Simulation summary

Cs4ZnSb2 (R-3m), in the Fr4ZnSb2 lattice / GGA-PBEsol (remark: without LO-TO splitting) / top optical phonon 272 cm⁻¹
YCd2AsO6 (R3) / GGA-PBEsol / calculated band gap 1.9 eV
NaScPb2O6 (R3) / r²SCAN+rVV10 / volume 13 Å³ per atom
VRuPtAu (Pmmm), +3% biaxial strain in the (100) plane, other dimensions held / r²SCAN (remark: doubtful) / lowest optical phonon at the zone centre (negative if imaginary) 72.06 cm⁻¹
Sc2MoAl3 (R-3m) / GGA-PBEsol / resistivity times mean free path, ρλ (in the basal plane) 12.64 10⁻¹⁶ Ω m² / resistivity times mean free path, ρλ (along c) 14.19 10⁻¹⁶ Ω m² / Poisson's ratio (Hill average) 0.243 / longitudinal speed of sound in a polycrystal 6.992 km/s / transverse speed of sound in a polycrystal 4.071 km/s / elastic Debye temperature 515.6 K
Ba2GeI6 (R-3m) / r²SCAN+D3(BJ) / hole mass (harmonic mean over directions) 1.302 m_e
Au5Ag (P-62m), sheared by +1.5% between the [0001] and [11-20] axes / EAM (force field) (remark: without LO-TO splitting) / top optical phonon 140 cm⁻¹
Rb4AuI3 (Cmmm) / WC / calculated smallest direct gap 3.378 eV